Relaxed structures from a DFT study of these cases:
- an N vacancy with added F near the interface of Si3N4 on Si(001)
- an N vacancy near the interface of Si3N4 on Si(001)

They can include metastable forms and reference structures, such as a clean host or a free molecule. Learned potentials proposed many of the starting structures, and made any amorphous part.

A periodic cell (FH18N71Si163), relaxed in r2SCAN:
253
Lattice="11.5491 0 0 0 11.5491 0 0.5542 0.4135 28.1478" pbc="T T T"
N 6.84 3.538 0.014
Si 6.606 8.964 0.047
N 11.384 5.028 0.113
N 6.599 10.654 0.136
H 0.055 6.006 0.264
N 4.053 3.922 0.507
N 4.172 0.265 0.577
Si 9.723 0.434 0.804
Si 9.918 4.529 1.003
Si 9.744 8.438 0.993
Si 2.475 3.471 1.168
Si 5.66 3.793 1.247
Si 2.563 11.523 1.24
Si 2.831 7.729 1.315
Si 5.66 11.421 1.409
Si 5.231 7.84 1.536
Si 9.971 2.342 2.227
Si 2.124 5.675 2.341
Si 9.754 6.367 2.393
Si 5.89 5.815 2.518
Si 9.627 10.188 2.49
Si 6.007 1.908 2.594
Si 2.174 9.635 2.571
Si 2.265 1.802 2.711
Si 5.716 9.681 2.926
Si 8.045 2.15 3.739
Si 0.18 6.047 3.701
Si 0.201 2.138 3.798
Si 7.867 6.039 3.79
Si 0.102 9.88 3.762
Si 3.963 5.771 3.886
Si 7.821 9.837 3.957
Si 4.146 1.928 4.056
Si 3.841 9.73 4.218
Si 0.177 4.102 5.111
Si 7.922 4.067 5.125
Si 0.161 7.921 5.135
Si 0.162 0.212 5.197
Si 7.89 0.256 5.23
Si 7.842 7.88 5.248
Si 4.039 3.924 5.298
Si 3.942 7.696 5.315
Si 3.998 0.117 5.491
Si 9.821 4.051 6.518
Si 9.803 7.854 6.549
Si 9.804 0.169 6.601
Si 2.055 4.023 6.561
Si 6.008 4.021 6.56
Si 2.011 7.841 6.607
Si 5.918 7.83 6.599
Si 2.007 0.195 6.687
Si 6.004 0.177 6.681
Si 9.8 2.141 7.914
Si 9.801 5.944 7.93
Si 9.795 9.76 7.949
Si 2.026 2.145 7.983
Si 5.961 2.135 7.976
Si 2.04 5.926 7.952
Si 5.951 5.922 7.952
Si 5.955 9.748 7.967
Si 2.054 9.759 7.971
Si 3.993 2.143 9.29
Si 7.893 2.137 9.309
Si 11.672 2.142 9.344
Si 3.993 5.948 9.277
Si 7.871 5.94 9.298
Si 11.697 5.926 9.329
Si 7.867 9.729 9.328
Si 11.703 9.738 9.347
Si 4.005 9.765 9.299
Si 3.997 0.173 10.59
Si 7.868 0.168 10.593
Si 11.696 0.167 10.621
Si 3.981 4.061 10.668
Si 7.86 4.058 10.696
Si 11.697 4.055 10.73
Si 3.997 7.837 10.688
Si 7.848 7.81 10.722
Si 11.706 7.81 10.737
Si 5.928 0.205 11.918
Si 2.084 0.191 11.95
Si 5.897 4.078 12.025
Si 9.773 11.658 11.954
Si 2.093 4.071 12.081
Si 9.772 4.067 12.069
Si 2.099 7.822 12.106
Si 5.899 7.819 12.086
Si 9.767 7.777 12.087
Si 9.772 2.054 13.238
Si 2.123 2.094 13.336
Si 5.862 2.119 13.292
Si 9.766 9.743 13.341
Si 2.045 9.84 13.321
Si 5.948 9.852 13.275
Si 5.864 5.904 13.541
Si 2.121 5.922 13.579
Si 9.772 5.913 13.567
Si 7.828 2.025 14.514
Si 11.691 2.012 14.554
Si 4.014 9.987 14.57
Si 7.837 9.733 14.672
Si 11.675 9.739 14.7
Si 4.01 2.185 14.766
Si 7.789 5.846 14.906
Si 11.732 5.914 14.943
Si 4.01 5.921 15.088
Si 7.82 11.726 15.905
Si 11.685 3.79 16.038
Si 4.089 8.193 15.987
Si 11.59 11.705 15.965
Si 3.987 0.268 16.09
Si 7.85 3.746 16.068
Si 7.755 7.862 16.141
Si 11.821 7.931 16.235
Si 3.98 3.816 16.527
H 9.619 9.755 17.126
Si 9.654 0.674 17.263
Si 9.785 3.164 17.267
Si 9.735 8.264 17.299
Si 1.946 11.769 17.31
Si 2.309 8.61 17.405
Si 5.994 11.712 17.364
Si 5.893 8.538 17.453
Si 1.794 3.322 17.635
Si 6.141 3.258 17.632
N 6.065 10.147 18.157
N 2.056 10.221 18.171
N 6.223 1.573 18.44
N 1.587 1.661 18.351
N 2.743 7.516 18.67
N 9.806 4.028 18.847
H 6.337 6.652 18.75
N 5.661 7.413 18.752
N 6.639 4.357 18.948
N 1.359 4.494 18.861
H 6.814 10.108 18.86
H 11.674 7.513 19.136
Si 4.17 6.926 19.445
N 11.118 9.884 19.435
Si 9.905 11.129 19.37
N 4.034 5.182 19.459
Si 8.231 4.082 19.649
Si 9.858 8.663 19.597
Si 11.364 4.293 19.723
Si 1.212 10.153 19.705
H 4.031 0.533 19.778
Si 0.736 1.412 19.898
Si 1.446 7.432 19.852
N 8.757 10.039 20.106
N 10.66 0.865 20.156
Si 6.42 1.707 20.173
Si 5.38 4.397 20.215
Si 2.448 4.972 20.204
H 10.029 1.63 20.369
N 7.832 2.609 20.574
N 0.481 2.927 20.602
N 1.627 11.61 20.574
N 1.76 8.913 20.685
N 5.147 2.774 20.759
N 1.594 6.201 20.873
H 6.254 8.721 20.938
Si 3.291 11.52 20.903
N 9.333 7.738 20.988
N 8.362 5.034 21.088
N 4.131 7.346 21.181
N 10.886 5.016 21.259
N 5.987 0.564 21.506
H 6.542 5.883 21.624
Si 8.419 9.201 21.605
N 5.752 5.254 21.663
Si 9.588 6.127 21.677
Si 3.152 8.678 21.678
N 6.69 9.187 21.735
N 4.057 10.194 21.672
N 3.149 4.49 21.804
Si 11.177 3.434 21.976
Si 8.306 3.563 21.976
F 3.419 1.276 22.1
Si 5.063 1.872 22.186
Si 4.263 5.907 22.197
Si 5.724 10.51 22.25
N 9.752 2.687 22.358
H 11.654 8.667 22.362
H 11.163 11.513 22.866
N 11.397 7.939 23.022
Si 2.136 4.11 23.073
N 0.753 3.175 23.206
N 2.572 8.25 23.174
N 9.051 9.529 23.222
N 9.334 6.405 23.414
N 8.004 3.81 23.694
N 5.372 2.016 23.842
Si 1.261 7.46 23.808
Si 9.907 8.069 23.825
N 8.225 0.927 23.867
Si 9.101 2.401 23.909
N 10.976 11.524 23.867
N 1.573 5.716 23.989
N 4.308 6.032 23.951
N 6.045 10.788 23.978
Si 9.305 11.079 24.183
N 2.312 10.842 24.318
N 3.029 3.659 24.434
H 4.478 7.866 24.429
Si 6.59 0.836 24.457
Si 8.438 5.328 24.48
H 0.818 5.322 24.602
Si 2.72 9.277 24.565
Si 11.98 2.751 24.84
Si 3.023 5.334 24.938
N 7.109 6.311 24.915
N 4.354 8.75 24.904
Si 0.902 11.48 24.889
Si 5.575 5.651 25.046
N 10.279 2.554 25.064
Si 4.384 2.818 25.071
Si 5.6 9.763 25.331
N 1.411 8.233 25.375
N 1.234 1.517 25.609
N 10.121 8.364 25.555
N 5.186 4.16 25.786
N 8.824 10.837 25.845
N 11.978 4.166 25.855
N 9.126 4.886 26.028
N 6.592 1.024 26.185
Si 10.344 3.758 26.25
N 11.819 10.649 26.218
N 3.903 1.751 26.318
N 7.037 8.847 26.301
Si 11.7 8.95 26.294
Si 8.869 9.228 26.353
Si 6.838 7.09 26.477
N 2.838 5.444 26.624
N 5.277 6.499 26.616
N 4.836 10.601 26.576
Si 5.042 0.67 27.002
Si 2.282 1.719 26.966
H 4.05 10.099 26.965
Si 8.032 11.944 27.027
Si 4.492 5.085 27.142
Si 1.412 4.597 27.183
H 10.371 3.255 27.622
Si 8.594 5.074 27.699
N 7.845 6.593 27.729
N 9.075 1.341 27.881
N 2.062 3.204 27.942
Si 12.007 11.009 27.869
H 3.014 8.325 28.031
N 2.039 11.877 28.013
H 7.73 2.983 28.096
H 8.46 7.314 28.096
N 8.89 9.014 28.067
N 11.664 9.153 28.087

A periodic cell (FH18N71Si163, charge +2), relaxed in r2SCAN:
253
Lattice="11.5491 0 0 0 11.5491 0 0.5542 0.4135 28.1478" pbc="T T T"
N 6.849 3.53 0.019
N 11.386 5.02 0.077
Si 6.573 8.951 0.089
N 6.537 10.639 0.111
H 0.128 5.962 0.31
N 4.04 3.924 0.48
N 4.146 0.207 0.571
Si 9.709 0.45 0.807
Si 9.921 4.541 0.992
Si 9.721 8.456 0.992
Si 2.477 3.455 1.162
Si 5.648 3.793 1.231
Si 2.536 11.511 1.248
Si 2.81 7.724 1.329
Si 5.638 11.416 1.422
Si 5.206 7.823 1.558
Si 9.966 2.359 2.228
Si 2.123 5.663 2.349
Si 9.766 6.378 2.381
Si 5.888 5.802 2.521
Si 9.631 10.201 2.49
Si 5.991 1.913 2.588
Si 2.157 9.631 2.582
Si 2.259 1.796 2.712
Si 5.717 9.675 2.934
Si 8.034 2.156 3.733
Si 0.182 6.051 3.706
Si 0.196 2.143 3.798
Si 7.873 6.047 3.781
Si 0.097 9.882 3.775
Si 3.964 5.767 3.892
Si 7.824 9.848 3.959
Si 4.141 1.926 4.06
Si 3.837 9.731 4.223
Si 0.179 4.106 5.114
Si 7.927 4.074 5.121
Si 0.162 7.923 5.145
Si 0.162 0.22 5.202
Si 7.891 0.267 5.233
Si 7.851 7.885 5.245
Si 4.042 3.923 5.305
Si 3.945 7.697 5.32
Si 4.002 0.118 5.497
Si 9.825 4.057 6.52
Si 9.806 0.177 6.606
Si 2.058 4.029 6.565
Si 6.016 4.029 6.561
Si 2.017 7.845 6.614
Si 5.927 7.837 6.6
Si 9.806 7.858 6.556
Si 2.01 0.2 6.692
Si 6.009 0.184 6.687
Si 9.808 2.15 7.917
Si 9.808 5.948 7.936
Si 5.973 2.146 7.98
Si 2.035 2.152 7.986
Si 2.05 5.931 7.958
Si 5.964 5.93 7.957
Si 2.063 9.765 7.975
Si 5.968 9.754 7.974
Si 9.802 9.766 7.953
Si 7.906 2.15 9.315
Si 4.004 2.154 9.292
Si 11.682 2.151 9.348
Si 7.883 5.949 9.309
Si 11.707 5.932 9.334
Si 4.005 5.957 9.282
Si 7.88 9.738 9.339
Si 4.015 9.774 9.303
Si 11.712 9.745 9.351
Si 4.013 0.185 10.591
Si 7.888 0.183 10.599
Si 11.711 0.176 10.622
Si 3.995 4.071 10.675
Si 7.878 4.067 10.709
Si 11.71 4.062 10.737
Si 4.011 7.846 10.694
Si 7.869 7.819 10.736
Si 11.722 7.817 10.741
Si 5.947 0.224 11.916
Si 2.099 0.205 11.95
Si 5.912 4.087 12.034
Si 9.795 11.673 11.962
Si 2.107 4.081 12.087
Si 9.793 4.074 12.086
Si 2.114 7.832 12.112
Si 5.914 7.831 12.093
Si 9.793 7.785 12.103
Si 2.139 2.105 13.342
Si 5.882 2.13 13.303
Si 9.801 2.062 13.259
Si 9.794 9.759 13.348
Si 2.07 9.855 13.32
Si 5.975 9.872 13.27
Si 5.882 5.914 13.548
Si 2.136 5.932 13.589
Si 9.799 5.92 13.587
Si 7.851 2.023 14.522
Si 11.723 2.026 14.584
Si 4.042 10.02 14.559
Si 7.862 9.743 14.669
Si 11.707 9.779 14.707
Si 4.022 2.196 14.772
Si 7.808 5.853 14.91
Si 11.762 5.924 14.976
Si 4.024 5.929 15.095
Si 7.849 11.722 15.917
Si 4.131 8.217 15.96
Si 11.636 11.728 16.01
Si 4.01 0.285 16.104
Si 7.871 3.751 16.065
Si 11.714 3.793 16.089
Si 7.768 7.872 16.139
Si 11.84 7.974 16.235
Si 3.992 3.814 16.545
H 9.616 9.791 17.156
Si 9.681 0.684 17.28
Si 9.795 3.154 17.273
Si 9.741 8.297 17.293
Si 2.362 8.674 17.368
Si 6.017 11.701 17.362
Si 1.991 11.8 17.371
Si 5.912 8.544 17.457
Si 6.163 3.239 17.611
Si 1.812 3.32 17.716
N 6.062 10.146 18.188
N 2.125 10.255 18.237
N 6.255 1.559 18.437
N 1.63 1.638 18.491
N 2.78 7.477 18.583
H 6.399 6.688 18.805
N 5.679 7.405 18.76
N 9.81 3.996 18.876
N 6.649 4.336 18.944
N 1.34 4.544 18.939
H 11.584 7.259 18.933
H 6.832 10.112 18.869
N 4.028 5.135 19.441
Si 4.202 6.87 19.408
N 11.138 9.884 19.436
Si 9.929 11.153 19.387
Si 1.362 7.391 19.557
Si 9.822 8.699 19.599
Si 8.232 4.07 19.66
Si 11.334 4.258 19.746
Si 1.244 10.145 19.724
Si 0.768 1.383 20.026
N 8.761 10.07 20.122
Si 6.422 1.688 20.161
Si 5.378 4.327 20.171
Si 2.471 4.95 20.228
N 10.681 0.844 20.256
H 10.057 1.625 20.436
N 7.811 2.618 20.609
N 1.673 8.8 20.603
N 5.088 2.71 20.702
N 0.511 2.929 20.653
N 1.739 6.371 20.826
H 4.108 10.398 20.777
N 1.613 11.538 20.804
N 9.311 7.755 20.988
H 6.17 8.722 20.973
N 8.399 5.04 21.087
N 4.176 7.2 21.198
N 10.959 5.066 21.27
N 5.997 0.566 21.504
Si 2.597 7.725 21.546
H 6.575 5.739 21.62
Si 8.378 9.21 21.597
N 5.792 5.097 21.665
Si 9.598 6.147 21.684
N 6.644 9.222 21.726
N 3.102 4.445 21.792
N 4.028 10.393 21.799
Si 11.23 3.483 22.024
Si 8.304 3.579 21.989
Si 2.479 10.954 22.145
Si 5.056 1.861 22.164
Si 4.332 5.758 22.221
Si 5.745 10.559 22.31
F 3.208 1.813 22.361
N 9.783 2.755 22.374
H 11.582 8.743 22.473
H 10.998 11.616 22.785
Si 2.437 3.382 22.889
N 11.311 7.964 23.061
N 2.427 8.073 23.137
N 0.821 3.04 23.201
N 8.971 9.527 23.235
N 9.297 6.402 23.42
N 7.987 3.792 23.702
N 8.215 0.933 23.85
N 5.39 1.996 23.826
Si 9.816 8.07 23.844
N 2.097 10.765 23.793
N 10.892 11.516 23.794
Si 9.102 2.404 23.904
N 4.248 5.956 23.931
Si 1.101 7.413 23.934
N 6.053 10.805 24.008
N 1.386 5.77 24.093
H 4.494 7.895 24.224
Si 9.226 11.064 24.181
N 3.092 3.559 24.396
Si 2.701 9.16 24.415
Si 6.596 0.852 24.468
Si 8.402 5.311 24.488
H 0.643 5.261 24.581
N 4.348 8.786 24.694
Si 11.985 2.724 24.844
Si 2.859 5.255 24.802
Si 0.778 11.525 24.773
N 7.061 6.291 24.896
Si 5.521 5.634 25.043
N 10.286 2.499 25.062
Si 4.459 2.798 25.111
Si 5.591 9.741 25.316
N 1.413 8.384 25.357
N 1.322 1.463 25.494
N 10.1 8.388 25.562
N 5.242 4.133 25.803
N 11.964 4.071 25.89
N 8.807 10.83 25.85
N 9.121 4.861 26.012
N 11.907 10.686 26.138
N 6.57 1.006 26.188
N 3.921 1.712 26.31
Si 10.317 3.707 26.258
N 6.989 8.834 26.275
Si 11.661 9.012 26.287
Si 8.82 9.22 26.369
N 2.823 5.356 26.519
Si 6.79 7.074 26.46
N 4.72 10.57 26.495
N 5.213 6.511 26.581
Si 5.032 0.613 27.013
Si 2.303 1.7 26.95
Si 8.005 11.934 27.041
Si 4.457 5.066 27.106
H 4.113 9.993 27.065
Si 1.417 4.564 27.172
H 10.297 3.224 27.632
Si 8.591 5.068 27.692
N 7.824 6.581 27.686
Si 11.993 11.065 27.831
N 9.042 1.327 27.89
N 2.067 3.169 27.925
H 2.997 8.329 28.041
N 11.602 9.239 28.034
N 2.033 11.869 27.989
H 7.742 2.975 28.117
H 8.4 7.304 28.103
N 8.848 9.009 28.075

A periodic cell (FH18N71Si163, charge +2), relaxed in r2SCAN:
253
Lattice="11.5491 0 0 0 11.5491 0 0.5542 0.4135 28.1478" pbc="T T T"
N 6.887 3.554 0.041
Si 6.574 8.961 0.017
N 6.563 10.651 0.101
N 11.437 5.041 0.174
H 0.146 6.005 0.346
N 4.158 0.225 0.544
N 4.069 3.887 0.478
Si 9.72 0.466 0.769
Si 9.739 8.506 0.934
Si 9.929 4.588 1.003
Si 2.507 3.435 1.15
Si 5.667 3.796 1.229
Si 2.55 11.53 1.204
Si 2.825 7.726 1.318
Si 5.646 11.419 1.38
Si 5.224 7.844 1.53
Si 9.962 2.374 2.23
Si 2.148 5.666 2.353
Si 9.778 6.432 2.397
Si 5.892 5.821 2.51
Si 9.647 10.211 2.491
Si 6.005 1.909 2.582
Si 2.164 9.639 2.563
Si 2.273 1.795 2.719
Si 5.719 9.684 2.917
Si 8.041 2.159 3.735
Si 0.199 6.052 3.699
Si 0.206 2.145 3.788
Si 7.88 6.064 3.774
Si 0.105 9.887 3.763
Si 3.981 5.775 3.897
Si 7.823 9.864 3.943
Si 4.157 1.927 4.057
Si 3.839 9.748 4.207
Si 0.184 4.111 5.12
Si 7.932 4.087 5.12
Si 0.17 7.929 5.149
Si 0.166 0.225 5.203
Si 7.9 0.273 5.236
Si 7.853 7.9 5.247
Si 4.05 3.926 5.309
Si 3.959 7.706 5.32
Si 4.009 0.117 5.502
Si 9.83 4.057 6.521
Si 9.812 0.177 6.607
Si 2.067 4.029 6.569
Si 6.027 4.031 6.564
Si 5.934 7.848 6.604
Si 2.025 7.856 6.614
Si 9.809 7.864 6.553
Si 2.014 0.204 6.691
Si 6.017 0.183 6.688
Si 9.812 2.147 7.922
Si 9.81 5.951 7.938
Si 5.978 2.143 7.981
Si 2.039 2.151 7.992
Si 2.057 5.934 7.961
Si 5.965 5.931 7.962
Si 2.069 9.774 7.981
Si 5.972 9.758 7.984
Si 9.808 9.771 7.958
Si 7.909 2.145 9.318
Si 4.011 2.152 9.294
Si 7.889 5.948 9.314
Si 11.708 5.935 9.337
Si 4.01 5.958 9.287
Si 7.886 9.734 9.344
Si 4.019 9.77 9.309
Si 11.684 2.146 9.351
Si 11.712 9.741 9.356
Si 4.014 0.182 10.591
Si 7.885 0.177 10.603
Si 11.713 0.174 10.628
Si 3.997 4.065 10.676
Si 7.876 4.057 10.711
Si 11.713 4.057 10.737
Si 4.013 7.844 10.7
Si 7.871 7.817 10.742
Si 11.727 7.819 10.749
Si 5.943 0.212 11.922
Si 2.102 0.199 11.953
Si 5.914 4.079 12.04
Si 9.791 11.665 11.969
Si 2.109 4.075 12.087
Si 9.792 4.064 12.091
Si 2.12 7.822 12.122
Si 5.916 7.819 12.101
Si 9.796 7.777 12.113
Si 2.133 2.099 13.34
Si 5.874 2.115 13.305
Si 9.789 2.051 13.269
Si 2.076 9.851 13.322
Si 5.981 9.858 13.276
Si 9.795 9.756 13.355
Si 2.136 5.92 13.594
Si 5.88 5.902 13.556
Si 9.797 5.908 13.591
Si 7.833 2.003 14.545
Si 11.72 2.021 14.592
Si 4.048 10.002 14.576
Si 7.86 9.724 14.689
Si 11.717 9.781 14.711
Si 4.013 2.183 14.78
Si 7.805 5.83 14.924
Si 11.761 5.914 14.982
Si 4.022 5.899 15.107
Si 7.868 11.698 15.94
Si 4.138 8.184 15.956
Si 11.646 11.729 16.021
Si 4.026 0.271 16.11
Si 7.826 3.728 16.088
Si 11.676 3.787 16.094
Si 7.786 7.845 16.153
Si 11.852 7.976 16.222
Si 3.965 3.783 16.566
H 9.623 9.804 17.094
Si 9.703 0.683 17.308
Si 9.753 3.143 17.288
Si 9.765 8.32 17.293
Si 2.386 8.66 17.38
Si 6.028 11.662 17.405
Si 2.013 11.787 17.411
Si 5.908 8.477 17.477
Si 6.127 3.174 17.66
Si 1.769 3.293 17.724
N 6.081 10.084 18.168
N 2.16 10.23 18.224
N 6.269 1.509 18.462
N 1.625 1.638 18.494
N 2.757 7.395 18.528
N 5.637 7.304 18.734
H 6.343 6.573 18.784
H 11.559 7.225 18.847
N 9.731 3.957 18.886
N 1.264 4.502 18.916
H 6.754 10.059 18.943
N 6.542 4.265 18.982
N 3.946 5.029 19.446
Si 4.153 6.769 19.399
N 11.216 9.922 19.412
Si 10.004 11.175 19.435
Si 1.325 7.351 19.499
Si 9.909 8.733 19.591
Si 8.142 4.046 19.691
Si 11.27 4.218 19.748
Si 1.343 10.168 19.79
Si 0.863 1.37 20.123
N 8.832 10.084 20.121
Si 6.382 1.615 20.242
Si 5.242 4.148 20.238
Si 2.385 4.888 20.246
N 10.76 0.834 20.324
N 1.646 8.721 20.533
H 10.149 1.586 20.628
N 4.95 2.514 20.725
N 7.717 2.632 20.658
N 0.498 2.947 20.717
N 1.642 6.32 20.778
N 1.782 11.545 20.793
H 6.308 8.592 20.941
N 9.385 7.76 20.951
N 8.319 5.06 21.092
N 10.88 5.076 21.221
N 4.098 7.138 21.17
N 6.125 0.419 21.47
Si 2.494 7.649 21.522
H 6.503 5.61 21.557
Si 8.461 9.194 21.582
N 5.703 4.995 21.674
Si 9.557 6.154 21.651
H 4.116 9.09 21.683
N 6.761 9.068 21.721
N 3.024 4.484 21.829
N 4.194 10.082 21.865
Si 11.145 3.549 22.05
Si 8.216 3.598 22.017
Si 4.776 1.418 22.109
Si 3.016 11.321 22.13
Si 4.276 5.719 22.23
Si 5.847 10.432 22.235
F 2.405 2.005 22.361
N 9.712 2.778 22.372
H 11.621 8.771 22.497
H 11.053 11.607 22.747
Si 2.263 3.491 22.94
N 11.347 7.977 23.066
N 2.438 8.074 23.104
N 9.036 9.553 23.216
N 0.623 3.397 23.346
N 9.289 6.431 23.395
N 7.951 3.829 23.735
N 8.217 0.947 23.844
N 5.311 1.904 23.76
Si 9.849 8.087 23.825
N 2.232 10.866 23.754
N 10.94 11.572 23.761
Si 9.063 2.43 23.916
N 4.237 5.969 23.942
Si 1.136 7.47 23.965
N 6.152 10.738 23.966
Si 9.27 11.104 24.149
N 1.389 5.838 24.2
H 4.468 7.876 24.271
Si 2.738 9.265 24.296
Si 6.567 0.83 24.393
N 3.038 3.59 24.41
Si 8.392 5.357 24.473
H 0.618 5.317 24.607
N 4.341 8.78 24.718
Si 0.879 11.565 24.689
Si 2.863 5.273 24.84
Si 11.899 2.788 24.894
N 7.048 6.328 24.886
Si 4.434 2.775 25.009
Si 5.522 5.623 25.025
N 10.207 2.522 25.121
N 1.462 8.484 25.328
Si 5.599 9.748 25.265
N 1.304 1.534 25.471
N 10.132 8.406 25.549
N 5.235 4.105 25.757
N 8.847 10.851 25.836
N 11.895 4.077 26.018
N 9.104 4.943 26.017
N 6.576 1.003 26.144
N 11.934 10.757 26.085
Si 11.697 9.081 26.227
N 3.916 1.738 26.291
Si 10.242 3.743 26.293
N 7.007 8.843 26.287
Si 8.851 9.24 26.338
Si 6.782 7.079 26.453
N 4.769 10.582 26.48
N 2.833 5.346 26.566
N 5.227 6.471 26.597
Si 2.305 1.739 26.906
H 4.023 10.05 26.91
Si 8.005 0.397 26.99
Si 5.036 0.637 26.958
Si 4.477 5.015 27.083
Si 1.417 4.58 27.217
H 10.085 3.279 27.672
Si 8.592 5.125 27.692
N 7.792 6.616 27.722
Si 12.007 11.11 27.767
N 9.019 1.327 27.906
N 2.075 3.175 27.956
H 2.985 8.308 28.038
N 11.616 9.301 27.993
N 2.035 11.909 27.971
H 7.766 2.997 28.099
H 8.409 7.346 28.068
N 8.863 9.027 28.054
